revPBE run on WS3 (tungsten trisulfide) [Pm-3m, #221] finished: density of states at the Fermi level = 0.630 states/eV per atom
GGA-PBE run on Al [Cmcm] finished: density of states at the Fermi level = 0.404 states/eV per atom, mean Fermi velocity = 12.44 10⁵ m/s, energy relative to the fcc structure = 84.18 meV/atom
rev-vdW-DF2 run on SnMoSe4 [P-6m2, #187], at 6 GPa finished: density of states at the Fermi level = 0.331 states/eV per atom
MS2 run on alpha-manganese telluride [P6_3/mmc, #194] (remark: not the ground state) finished: density of states at the Fermi level = 0.514 states/eV per atom, mean Fermi velocity = 4.968 10⁵ m/s, spin polarisation near the Fermi level = 15.22 %, largest spin moment on one atom = 4.045 μB [measured: ordered moment 5 μB (NiAs type, for Mn)]
r²SCAN run on NiZnSn2 [P-3m1, #164], biaxially strained by -2% in the (0001) plane finished: density of states at the Fermi level = 0.380 states/eV per atom, mean Fermi velocity = 9.127 10⁵ m/s, mean in-plane stress, positive in tension = -3.758 GPa
WC run on NiAs-type PtSn [P6_3/mmc, #194] finished: density of states at the Fermi level = 0.391 states/eV per atom, mean Fermi velocity = 9.338 10⁵ m/s
r²SCAN run on ordered NiGe0.5Si0.5 [Pmc2_1, #26], under uniaxial strain of -3.6% in the [100] direction finished: density of states at the Fermi level = 0.299 states/eV per atom
LDA run on TlAuNAs [R3m, #160], at 3 GPa finished: density of states at the Fermi level = 0.460 states/eV per atom, mean Fermi velocity = 7.100 10⁵ m/s
GGA-PBEsol run on Ti2CGe MAX phase [P6_3/mmc, #194], -2.25% [0001] uniaxial strain, lateral dimensions fixed (remark: doubtful) finished: density of states at the Fermi level = 0.385 states/eV per atom
GGA-PBEsol run on ZrTiSi4 [Amm2], +1% uniaxial strain along [010], other dimensions held finished: density of states at the Fermi level = 0.203 states/eV per atom, energy relative to the unstrained cell = 1.230 meV/atom, uniaxial stress, positive in tension = 2.549 GPa
PBE+D3(BJ) run on IrSe2 (iridium diselenide) [P-3m1, #164] finished: density of states at the Fermi level = 0.602 states/eV per atom, mean Fermi velocity = 4.509 10⁵ m/s
GGA-PBE run on Ti6BSi2 [P-62m], +4.5% shear strain between [1-100] and [0001] finished: density of states at the Fermi level = 0.621 states/eV per atom, energy relative to the unstrained cell = 10.95 meV/atom, shear stress = 5.277 GPa
LDA run on ordered TiGa0.25Al0.75 [Pmmm, #47], biaxially strained by +1% in the (010) plane finished: density of states at the Fermi level = 0.861 states/eV per atom
revPBE run on Ta5Nb [P2/m, #10], under uniaxial strain of -1.2% in the [001] direction finished: density of states at the Fermi level = 1.237 states/eV per atom
GGA-PBEsol run on TiSe2 (titanium diselenide) [P4_2/nmc, #137], at 4 GPa finished: density of states at the Fermi level = 0.119 states/eV per atom
GGA-PBE run on 4H-Cu [P63/mmc], +1% uniaxial strain along [11-20] finished: density of states at the Fermi level = 0.299 states/eV per atom, mean Fermi velocity = 9.908 10⁵ m/s
LDA (VWN) run on CuBiO2 [P4mm] finished: density of states at the Fermi level = 0.189 states/eV per atom, mean Fermi velocity = 5.203 10⁵ m/s
LDA run on WMoN2 [P3m1] finished: density of states at the Fermi level = 0.337 states/eV per atom
rSCAN run on HfFeSe [F-43m, #216], +2.4% [111] uniaxial strain, lateral dimensions fixed finished: density of states at the Fermi level = 0.054 states/eV per atom
GGA-PBEsol run on ordered Ge0.25Sn0.375Si0.375 [R3m, #160], at 2 GPa finished: density of states at the Fermi level = 0.039 states/eV per atom
GGA-PBEsol run on CaAg5 [P6/mmm, #191], using the SrAg5 cell parameters finished: density of states at the Fermi level = 0.393 states/eV per atom
LDA run on WC-type VN [P-6m2] finished: density of states at the Fermi level = 0.145 states/eV per atom
GGA-PBE run on α-tin finished: density of states at the Fermi level = 0.080 states/eV per atom
GGA-PBE run on Al2PBi [R-3m] finished: density of states at the Fermi level = 0.407 states/eV per atom, mean Fermi velocity = 9.875 10⁵ m/s